DFT results

We ran r²SCAN ΔSCF on r²SCAN+rVV10 geometries on a surface Ti atom (bonded to 9 Ti, and to O of the adsorbate; level with the adsorbate-free surface's top heavy atom; one of 6 alike) beside reacted RuO4 (split into ORu (on Ti) and 3 × O (on Ti)) on bare Ti(0001) (coverage 0.84 per nm²) (remark: its lab check passed, but had no case like this; other products may be lower) and found that its core-level Ti 2p3/2 binding energy (from the Fermi level, calibrated to one measured line) is 453.88 eV, its core-level Ti 2p3/2 binding-energy shift (relative to the substrate's own line) is 0.15 eV, its initial-state part of the Ti 2p3/2 shift (relative to the substrate's own line) is 0.23 eV and its final-state (screening) part of the Ti 2p3/2 shift (relative to the substrate's own line) is -0.08 eV.

When a surface Ti atom (bonded to 5 N, and to Cl of the adsorbate; level with the adsorbate-free surface's top heavy atom; one of 5 alike) beside the adsorbed product of the step WCl5 → WCl4* + Cl* on clean (100) surface of TiN (coverage 0.86 per nm²) is calculated with r²SCAN ΔSCF on r²SCAN+rVV10 geometries (remark: its lab check passed, but had no case like this; may be in another magnetic state; its calibration, in a metal, may not carry over; the product may have lower forms), the core-level Ti 2p3/2 binding energy (from the Fermi level, calibrated to one measured line) is 454.85 eV.

When a Ti atom (bonded to 3 N at 2.07 to 2.13 Å, 1 O at 2.16 Å and 1 Hf at 3.43 Å; 2.0 Å from the defect's centre; in the electrode's outer plane that the polarization points away from) at an O vacancy (1.4 Å outside the electrode's outer plane that the polarization points away from) in a stack of orthorhombic Hf0.5Zr0.5O2 between TiN(111) electrodes is calculated with LAK ΔSCF on r²SCAN geometries (remark: atoms' shifts narrowly missed their lab check; one small model of the interface; the stack's own moments are left out), the core-level Ti 2p3/2 binding energy (from the Fermi level, calibrated to one measured line) is 454.65 eV and the core-level Ti 2p binding-energy shift (relative to the mean line inside the electrode without the defect) is -0.33 eV.

When a surface Ti atom (bonded to 8 Si, and to Cl and Mo of the adsorbate; 0.1 Å above the adsorbate-free surface's top heavy atom) beside reacted MoOCl4 (split into Cl2Mo (on Si and Ti), O (on Si and Ti) and 2 × Cl (on Ti)) on clean C54-TiSi₂(001) (coverage 0.64 per nm²) is calculated with PBEsol ΔSCF on r²SCAN+rVV10 geometries (remark: its lab check passed, but had no case like this; the thin slab distorts; the surface is metastable, as it has a lower form; its calibration, in a metal, may not carry over; other products may be lower), the core-level Ti 2p3/2 binding energy (from the Fermi level, calibrated to one measured line) is 454.00 eV.

We ran PBEsol ΔSCF on r²SCAN+rVV10 geometries on a Ti atom (in Cl3Ti; bonded to 3 Cl, and to 3 Pd of the surface) of the adsorbed product of the step TiCl4 → TiCl3* + Cl* on Pd(111) (clean surface) (coverage 0.95 per nm²) (remark: its lab check passed, but had no case like this; its calibration, in a metal, may not carry over; the product may have lower forms; less sure for a transition metal in a compound) and found that its core-level Ti 2p3/2 binding energy (from the Fermi level, calibrated to one measured line) is 455.14 eV.

When a surface Ti atom (bonded to 5 O, and to O of the adsorbate; 0.7 Å below the adsorbate-free surface's top heavy atom) beside intact adsorbed H2O on bare TiO₂ anatase (101) surface (coverage 0.86 per nm²) is calculated with r²SCAN ΔSCF on r²SCAN+rVV10 geometries (remark: its calibration, in a metal, may not carry over; less sure for a transition metal in a compound), the core-level Ti 2p3/2 binding energy (from the vacuum level of the adsorbate-free surface, calibrated to one measured line) is 463.47 eV.

When a Ti atom (in C6H18N3Ti; bonded to 3 N, and to 2 O of the surface) of the adsorbed product of the step Ti(NMe2)4 → Ti(NMe2)3* + NMe2* on W(110)-(2×1) with 0.5 ML of O in threefold hollow sites (coverage 0.88 per nm²) is calculated with PBEsol ΔSCF on r²SCAN+rVV10 geometries (remark: its lab check passed, but had no case like this; its calibration, in a metal, may not carry over; the product may have lower forms; less sure for a transition metal in a compound), the core-level Ti 2p3/2 binding energy (from the Fermi level, calibrated to one measured line) is 455.16 eV.

We ran PBEsol ΔSCF on r²SCAN geometries on an added Ti atom (bonded to 5 O at 1.85 to 2.01 Å and 1 N at 2.27 Å; 2.2 Å into the amorphous Al2O3 from the electrode's outer plane) at Ti on Al's site (2.2 Å into the amorphous Al2O3 from the electrode's outer plane) in a stack of amorphous Al₂O₃ film with TiN(001) top and bottom electrodes and 5.2 × 10¹⁴ cm⁻² of extra oxygen (remark: atoms' shifts narrowly missed their lab check; one small model of the interface; the stack has a lower, rebuilt form; a final state screened by an electron from the metal, up to 1 eV under the poorly screened one) and found that its core-level Ti 2p3/2 binding energy (from the Fermi level, calibrated to one measured line) is 457.04 eV, its core-level Ti 2p binding-energy shift (relative to the mean line inside the electrode without the defect) is 1.55 eV, its initial-state part of the Ti 2p shift (relative to the mean line inside the electrode without the defect) is 1.38 eV and its final-state (screening) part of the Ti 2p shift (relative to the mean line inside the electrode without the defect) is 0.17 eV.

We ran LAK ΔSCF on r²SCAN geometries on a Ti atom (bonded to 1 O at 1.81 Å and 5 N at 2.04 to 2.21 Å; 2.7 Å from the defect's centre; in the electrode's outer plane) at H on O's site (2.0 Å into the monoclinic HfO2(010) from the electrode's outer plane) in a stack of m-phase HfO₂(010) film between TiN(001) contacts with 7.5 added oxygen atoms per square nanometer (remark: atoms' shifts narrowly missed their lab check; one small model of the interface; includes a wider rearrangement of the stack; atoms move off their sites) and found that its core-level Ti 2p3/2 binding energy (from the Fermi level, calibrated to one measured line) is 455.75 eV and its core-level Ti 2p binding-energy shift (relative to the mean line inside the electrode without the defect) is 0.73 eV.

When a Ti atom (in Cl3Ti; bonded to 3 Cl, and to O of the surface) of the adsorbed product of the step O-H* + TiCl4 → O-TiCl3* + HCl on amorphous Al₂O₃ with 7.2 OH groups/nm² (coverage 0.90 per nm²) is calculated with HSE06 ΔSCF on r²SCAN+rVV10 geometries (remark: its lab check passed, but had no case like this; one small patch, and a learned potential made the glass; the surface is metastable, as it has a lower form; its calibration, in a metal, may not carry over; the product may have lower forms; less sure, as electrons probably drifted into a level that the hole pulls down; less sure for a transition metal in a compound), the core-level Ti 2p3/2 binding energy (from the vacuum level of the adsorbate-free surface, calibrated to one measured line) is 462.98 eV.

We ran RPBE ΔSCF on r²SCAN+rVV10 geometries on a Ti atom (bonded to 4 Br, and to O and Ir of the surface) of intact adsorbed TiBr4 on (111) surface of iridium with 25% of its fcc hollows occupied by oxygen in a 2×2 superstructure (coverage 0.98 per nm²) (remark: its lab check passed, but had no case like this; its calibration, in a metal, may not carry over; at best metastable, as a reacted form is lower; a bond of the surface opens; less sure for a transition metal in a compound) and found that its core-level Ti 2p3/2 binding energy (from the Fermi level, calibrated to one measured line) is 455.27 eV.

We ran PBEsol ΔSCF on r²SCAN+rVV10 geometries on a Ti atom (bonded to 4 I, and to Si of the surface) of intact adsorbed TiI4 on bare (100)-oriented silicon surface with asymmetric dimers in a primitive (2×2) pattern (coverage 0.85 per nm²) (remark: its lab check passed, but had no case like this; its calibration, in a metal, may not carry over; at best metastable, as a reacted form is lower; less sure, as electrons probably drifted into a level that the hole pulls down; about the mean of a spin-split line; less sure for a transition metal in a compound) and found that its core-level Ti 2p3/2 binding energy (from the vacuum level of the adsorbate-free surface, calibrated to one measured line) is 459.87 eV.